Simulation summary

| Crystal | Space group | System | Theory | Remark | Result | experimental value |
|---|---|---|---|---|---|---|
| AlN | - | (10-10) surface plane, 13.5 Å film | SCAN | - | E_vac − E_VBM 5.9 eV | AlN (P63mc): ionisation energy = 9.5 eV (air-exposed epitaxial film, unchanged after sputter and anneal, synchrotron ARUPS) |
| WMoS2Se2 | P-6m2 | Br substituting for S, 1 in 8 | PBE+D3(BJ) | - | ΔE_sub 1.9 eV | - |
| Y2Hf2Zr3Ti | Fmm2 | - | PW91 | doubtful: it includes the strain energy of another functional's geometry | E_mix (ref. YHfZr2 and YHfTi2, both Pmm2) 8.718 meV per atom | - |
| Pt3Bi2S2 | I2_13 | neutral bismuth vacancy (V(Bi)), 28-atom cell | r2SCAN | - | density of states within about 0.4 eV of the Fermi energy 0.253 states/eV per atom | - |
| Si9C | R3m | neutral silicon vacancy (V(Si)) (site 3 of 9), 40-atom cell, C-rich | r2SCAN | - | ΔEf 3.4 eV | - |
| ZnAl2SiO6 | P-3m1 | neutral aluminum antisite on the zinc site (Al(Zn)), 40-atom cell | PBE+D3(BJ) | - | calculated max. energy gap near EF 2.355 eV; calculated HOMO-LUMO gap 0.000 eV | - |
| open-framework Si (Si24) | - | neutral monovacancy (V(Si)) (site 2 of 3), 36-atom cell, from the pure elements | rSCAN | doubtful: it includes the strain energy of another functional's geometry | ΔEf 4.2 eV | - |
| B11 ZrAg | P4/nmm | (001) surface, 6.5 Å film | MEAM (force field) | - | E_surf 2.3 J/m^2 | - |